{"compound": "Hf₆NiTe₂", "space_group": "P31m, trigonal", "system": "bromine substitutional on tellurium (Br_Te), site fraction 1/6", "method": "DFT-HSE06", "electronic DOS in a window of about ±0.4 eV centered on the Fermi energy [states/eV per atom]": 0.517}
{"compound": "Ba3LaFe2O9", "space_group": "P-3m1", "system": "neutral Ba vacancy (9-fold site), 30-atom cell", "method": "WC", "electronic DOS in a window of about ±0.4 eV centered on the Fermi energy [states/eV per atom]": 0.264, "degree of spin polarisation around E_F [%]": -42.28, "net spin magnetic moment per cell [Bohr magnetons]": 12, "largest local magnetic moment (spin contribution) [Bohr magnetons]": 2.326}
{"compound": "GaRuSc", "space_group": "P6̄2m, hexagonal", "system": "neutral gallium vacancy (V_Ga) (next to 3 Ru and 6 Sc), 27 atoms per supercell", "method": "DFT-r2SCAN", "electronic DOS in a window of about ±0.4 eV centered on the Fermi energy [states/eV per atom]": 0.504}
{"compound": "ordered VSnS₂.₅Se₁.₅", "space_group": "Pm, monoclinic", "system": "lead substitutional on tin (Pb_Sn) (next to 3 S and 3 Se), site fraction 1/4", "method": "rVV10", "remark": "doubtful: the cells may differ in a second way, such as a distortion that only some of them made, so their differences needn't come from the stated change", "electronic DOS in a window of about ±0.4 eV centered on the Fermi energy [states/eV per atom]": 0.547, "degree of spin polarisation around E_F [%]": 24.61, "net spin magnetic moment per cell [Bohr magnetons]": 1.81, "largest local magnetic moment (spin contribution) [Bohr magnetons]": 0.919}